When trigonal Pd2LaCaAs2 in P-3m1 ([11-20] axis strained uniaxially by +2.4%) is calculated with PBEsol (remark: without LO-TO splitting), the top optical phonon is 224 cm⁻¹. We ran PBEsol on cubic Cu3Ti in Fm-3m (remark: without LO-TO splitting) and found that its top optical phonon is 274 cm⁻¹.